## Zn5S3SeTe [R3m]
r²SCAN+D3(BJ)-ATM results
E_form: -0.84 eV per atom

## tetragonal SrCdZnSi2 [I-4m2]
SevenNet-l3i5 (machine-learned potential) results
E_form: -0.25 eV per atom

## orthorhombic RuAl7 [Pmmm]
HSE06 hybrid DFT results
E_form: -0.22 eV per atom

## tetragonal ZrTaV2Ge2 [P4mm]
r2SCAN meta-GGA results
E_form: -0.59 eV per atom

## tetragonal LaNiIn3 [I-4m2]
SevenNet-l3i5 (machine-learned potential) results
E_form: -0.24 eV per atom

## tetragonal KNiF2Cl2 [P4/mmm]
r²SCAN-L results
E_form: -1.64 eV per atom

## tetragonal LaNi2P2 [I4/mmm]
PET-OMat-S (machine-learned potential) results
E_form: -1.01 eV per atom

## tetragonal Zr8ZnCdGa2 [P422]
DFT (PBEsol) results
E_form: -0.28 eV per atom